Computed values

## Au3Ga (P63/mmc)
r2SCAN results
ΔEf: -0.03 eV atom⁻¹